Task: estimate the DFT (r2SCAN) result for H interstitial defect in a-In-Ga-Sn-Zn-O (In:Ga:Sn:Zn = 2:1:1:2 at.) (site-averaged, O coordination: 1 In + 1 Ga + 2 Zn) (remark: a learned potential made the glass; not checked against measurements).
Answer: relative site energy versus the average O site (q = +1) 0.08 eV